rev-vdW-DF2 predicts that MeCp adsorbed on Ir(111) has a net QTAIM charge on the adsorbate of -0.06 e, a ΔΦ (after minus before adsorption) at one adsorbate per 1.03 nm² of -1.22 eV and a wavenumber of the stiffest harmonic adsorbate mode of 3095 cm^-1.
r2SCAN+rVV10 predicts that Ti(OMe)4 adsorbed on a free monolayer of MoS2 (adsorbed as the whole molecule, 0.72 per square nanometre) has a net atoms-in-molecules (Bader) charge on the adsorbate of 0.00 e and an adsorption-induced change in vacuum level, ΔE_vac of -0.66 eV.
rev-vdW-DF2 predicts that atomic H adsorbed on Ru(0001) precovered with 0.6 cymene per nm² (1.59 nm² cell, cymene: p-cymene) has a net QTAIM charge on the adsorbate of -0.26 e, a ΔΦ_ads of 0.01 eV and a wavenumber of the stiffest harmonic adsorbate mode of 1081 cm^-1.
rev-vdW-DF2 predicts that CH2C(C)O on Rh(211) has a net QTAIM charge on the adsorbate of -0.68 e, a ΔΦ (after minus before adsorption) at one adsorbate per 1.07 nm² of -0.01 eV and a wavenumber of the stiffest harmonic adsorbate mode of 3094 cm^-1.
r2SCAN+rVV10 gives BCl3 adsorbed on the clean β-Mo2N(001) surface (adsorbed as the whole molecule, 0.69 per square nanometre) (remark: the surface is metastable, as it has a lower form; at best metastable, as a reacted form is lower in r2SCAN+rVV10) a net atoms-in-molecules (Bader) charge on the adsorbate of -0.84 e and a change in work function on adsorption (ΔΦ) of 0.15 eV.
r2SCAN+rVV10 predicts that CrO2Cl2/α-cristobalite SiO2(101), single-silanol density 4.9 nm⁻² (adsorbed as the whole molecule, 0.61 per square nanometre) has a net atoms-in-molecules (Bader) charge on the adsorbate of 0.00 e and an adsorption-induced change in vacuum level, ΔE_vac of -0.03 eV.
rev-vdW-DF2 predicts that Mo(PhEt)2 adsorbed on Mo(110) precovered with 4.6 H per nm² (1.75 nm² cell, PhEt: ethylbenzene) has a net QTAIM charge on the adsorbate of -0.59 e, a ΔΦ_ads of -1.08 eV and a wavenumber of the stiffest harmonic adsorbate mode of 3094 cm^-1.
r2SCAN+rVV10 predicts that CO on chlorinated rutile TiO2(110) (2.6 terminal Cl and 2.6 bridging Cl per nm²) (adsorbed as the whole molecule, 0.87 per square nanometre) has a net atoms-in-molecules (Bader) charge on the adsorbate of 0.01 e and an adsorption-induced change in vacuum level, ΔE_vac of -0.12 eV.
r2SCAN+rVV10 predicts that (CH3)3SiN(CH3)2 adsorbed on bare Cu(111) (adsorbed as the whole molecule, 1.14 per square nanometre) has a net atoms-in-molecules (Bader) charge on the adsorbate of 0.00 e and a change in work function on adsorption (ΔΦ) of -1.37 eV.
rev-vdW-DF2 gives TiI adsorbed on the N/Ti-terminated TiN(100) surface a net QTAIM charge on the adsorbate of 0.17 e, a ΔΦ (after minus before adsorption) at one adsorbate per 1.07 nm² of 0.56 eV and a wavenumber of the stiffest harmonic adsorbate mode of 333 cm^-1.
rev-vdW-DF2 gives atomic hydrogen on the nickel/silicon-terminated NiSi(111) surface precovered with chlorine at 3.5 atoms/nm² (cell cross-section 1.16 nm^2) (remark: the layer rearranges into a higher form than its reference, and a lower one may exist) a net QTAIM charge on the adsorbate of -0.61 e, a ΔΦ_ads of -0.06 eV and a wavenumber of the stiffest harmonic adsorbate mode of 2035 cm^-1.
r2SCAN+rVV10 gives CF4 on Si(100)-(2×1) where every dimer carries one NH2 on one atom and one H on the other, the NH2 always on the same side of the row (adsorbed as the whole molecule, 0.85 per square nanometre) a net atoms-in-molecules (Bader) charge on the adsorbate of -0.03 e and an adsorption-induced change in vacuum level, ΔE_vac of 0.03 eV.
r2SCAN+rVV10 predicts that Ni(acac)2/hydroxylated α-Al2O3(0001), bridging OH density 15.3 nm⁻² (adsorbed as the whole molecule, 0.73 per square nanometre) has a net atoms-in-molecules (Bader) charge on the adsorbate of 0.01 e and an adsorption-induced change in vacuum level, ΔE_vac of -0.03 eV.
r2SCAN+rVV10 predicts that SiH2(NHtBu)2 adsorbed on β-Si3N4(0001) with 6.0 F and 6.0 NH per nm² (adsorbed as the whole molecule, 0.67 per square nanometre) has a net atoms-in-molecules (Bader) charge on the adsorbate of 0.07 e and an adsorption-induced change in vacuum level, ΔE_vac of -0.33 eV.
r2SCAN+rVV10 predicts that NH3 adsorbed on the clean Re(0001) surface (adsorbed as the whole molecule, 0.95 per square nanometre) has a net atoms-in-molecules (Bader) charge on the adsorbate of 0.10 e and a change in work function on adsorption (ΔΦ) of -0.83 eV.
rev-vdW-DF2 predicts that Co(CH2CHCH2)(CO)2(ads) on CoSi2(111) with Si termination (remark: some starts fell apart, so it may be short-lived) has a net QTAIM charge on the adsorbate of -1.36 e, a ΔΦ (after minus before adsorption) at one adsorbate per 1.12 nm² of -0.44 eV and a wavenumber of the stiffest harmonic adsorbate mode of 3117 cm^-1.